Computed values

open-framework Si (Si24), neutral vacancy (site 2 of 3), supercell size: 36 atoms | DFT (r2SCAN) | calculated electronic gap between occupied and empty levels: 0.000 eV